Simulation summary

- MoW (P2/m, no. 10): PBE theoretical band gap 0.00 eV
- CaF2-type platinum dialuminide, (110) face, 4.2 Å slab: PBE surface energy 1.38 J/m2
- fluorite-type In$_{2}$Pt, neutral Pt vacancy defect, 24-atom host supercell, In-rich regime: PBEsol formation energy 0.52 eV
- AlB$_{2}$N$_{3}$ (I$\bar{4}$m2, no. 119), (100) face, 8.1 Å slab: HSE06@PBE theoretical smallest direct gap 2.794 eV
- Ge$_{3}$N$_{8}$Si$_{3}$ (C2, no. 5), Bi replacing Si (site 1 of 2), on 1 of 6 sublattice sites: PBEsol (remark: doubtful: the moment doesn't fit the electron count, so bands are partly filled on this k-mesh) net spin moment of the cell 0.806 μB, largest spin moment on one atom 0.097 μB
- Ag$_{3}$Au (R$\bar{3}$m, no. 166), (11$\bar{2}$0) face, 7.2 Å slab: LDA (remark: doubtful) density of states within about 0.2 eV of the Fermi level 0.315 states/eV per atom
- Ba$_{3}$O$_{9}$TaTi$_{2}$ (P4/mmm, no. 123), neutral O vacancy defect (site 2 of 4), supercell size: 30 atoms: r2SCAN density of states within about 0.4 eV of the Fermi level 0.320 states/eV per atom
- Li2SiO3 (Cmc21), neutral Li-on-Si antisite, 36-atom cell: r2SCAN mean outward shift of the defect site's first shell of neighbours 0.143 Å, largest shift of a host atom 0.398 Å
- Mo3Se5S, sheet: PBEsol (remark: doubtful) ionization potential 5.61 eV
- N$_{3}$Sc$_{2}$Y (I4/mmm, no. 139), O replacing N (next to 5 Sc and 1 Y), on 1 of 15 sublattice sites: SevenNet-l3i5 (machine-learned potential) substitution energy -3.18 eV
- thortveitite-type indium digermanate, (110) face, 15.7 Å slab: PBEsol electron affinity 5.75 eV
- AuCoFe$_{2}$ (Pmmm, no. 47): PBEsol density of states within about 0.2 eV of the Fermi level 0.744 states/eV per atom, mean Fermi velocity 3.249 10⁵ m/s, spin polarisation near the Fermi level -53.48 %, largest spin moment on one atom 2.613 μB